Computed values

Q: What does r2SCAN meta-GGA give for Ti11Mo5N15 (P3m1)?
A: The volume is 9.8 Å³ per atom.

In experiments on Ni3Sn2 (NiAs type, P63/mmc), the formation enthalpy is -46.05 kcal/mol, or -0.3994 eV/atom (298 K).
Q: What does HSE06 hybrid DFT give for orthorhombic Ni₃Sn₂?
A: The ΔEf is -0.29 eV/atom.

Task: estimate the the study of adsorption in BEEF-vdW (on RPBE's structures) result for the (311) surface of C54 NbSi2 (Fddd) (slab: large).
Answer: BEEF-vdW ensemble spread of the H* binding energy 0.08 eV

Q: What does r2SCAN meta-GGA give for Ca₃Au₄Ga₇ (#71)?
A: The ΔEf is -0.54 eV/atom.